DFT results

Task: estimate the PBEsol result for Sr2MgZn (R3m).
Answer: formation energy from the elements -0.03 eV atom⁻¹

Q: What does HSE06 give for Ga$_3$Nb$_{10}$Sn$_3$ (P1, #1)?
A: The near-Fermi-level density of states (DOS, window half-width ≈ 0.4 eV) is 0.485 states/eV per atom.

Task: estimate the PBEsol result for a neutral W vacancy in W2Mo2Ir3Pt (Pmm2) (32-atom cell, from the pure elements).
Answer: defect formation energy 3.51 eV

Task: estimate the HSE06 result for the Al$_3$AuLa$_3$Si$_2$ (10$\bar{1}$0) surface (P$\bar{6}$2m, #189) (6.2 Å film).
Answer: calculated band gap 0.00 eV

Q: What does AM05 give for the (10-10) surface of NaLuSe2 (R-3m) (10.4 Å film)?
A: The work function Φ is 3.76 eV.

Q: What does optB86b-vdW give for Ga substituting for Al in Ti2WAl (P4/mmm) (1 in 8)?
A: The near-Fermi-level density of states (DOS, window half-width ≈ 0.4 eV) is 0.678 states/eV per atom.

Q: What does SOGGA give for Al$_3$Ru$_4$W (I4/mmm, #139)?
A: The near-Fermi-level density of states (DOS, window half-width ≈ 0.4 eV) is 0.386 states/eV per atom.

Task: estimate the PET-MAD-S 1.6 (machine-learned potential) result for AuPtSn$_4$ (P4/mmm, #123).
Answer: B$_0$ 78 GPa

Q: What does PET-MAD-S 1.6 (machine-learned potential) give for the C$_2$Ga$_2$Mo$_3$Ti (11$\bar{2}$0) surface (P3m1, #156) (6.1 Å film)?
A: The E$_{surf}$ is 2.43 J/m^2.

Task: estimate the r2SCAN result for Si replacing Fe in FeLa$_2$LiO$_6$ (R$\bar{3}$, #148) (1 in 4) (remark: not the ground state).
Answer: M$_{tot}$ per cell 10 μB and largest local spin magnetic moment μ$_{spin}$ 2.438 μB

Q: What does HSE06 give for a (100) film of Cs2MoOF5 (about 10 Å thick ({110} on the underlying cubic axes), with Cl for the outermost F)?
A: The electron affinity is 3.69 eV.

Task: estimate the r2SCAN+rVV10 result for a two-dimensional (2D) nanosheet of STeTi (P2/m, #10) (4 layers).
Answer: work function Φ 5.21 eV

Q: What does SevenNet-0 (machine-learned potential) give for neutral antisite Pd on the Y sublattice (site 1 of 2) in InPd$_{12}$Y$_3$ (P4/mmm, #123) (32-atom cell, from the pure elements)?
A: The defect formation energy is 3.26 eV.

Q: What does SevenNet-l3i5 (machine-learned potential) give for Co$_2$Fe$_5$NiPd$_2$ (P4/mmm, #123)?
A: The C$_{44}$ is 84.74 GPa and the ν$_{VRH}$ is 0.327.

Task: estimate the PET-MAD-S 1.6 (machine-learned potential) result for Al$_2$C$_4$Ta$_5$Ti (P$\bar{3}$m1, #164).
Answer: formation energy from the elements -0.73 eV atom⁻¹

Q: What does HSE06 give for Al$_4$AuPdY$_2$ (Amm2, #38)?
A: The calculated band gap is 0.00 eV.